With r2SCAN, we obtain for tetragonal Zn₄Sc₃Li (I4₁/amd, #141) (spin-paired calculation) a calculated band gap of 0.00 eV. With GW (G0W0@r2SCAN), we obtain for TaBO4 (I41/amd) (start: r²SCAN) a calculated band gap of 5.62 eV. Calculations on orthorhombic mercury(II) selenide (Pnma, #62) with HSE06 yield a calculated band gap of 1.65 eV. Measurements on HgSe (F-43m) find a band gap of 0.0 eV (zero-gap material). Calculations on Hg7SnP4Br6 (P213) with HSE06 yield a calculated band gap of 2.75 eV. Calculations on cubic Ga₃LiTe₅ (P2₁3, #198) with HSE06 yield a calculated band gap of 1.70 eV. Calculations on cubic Ti₂₁Sc₆C₂₆ (Fm3̄m, #225) with r2SCAN yield a calculated band gap of 0.00 eV. Calculations on tetragonal SnMgNaKSe₄ (P422, #89) with HSE06 yield a calculated band gap of 2.14 eV. With HSE06, we obtain for orthorhombic H₄Si₂C₂OF₂ (Imm2, #44) a calculated band gap of 6.60 eV.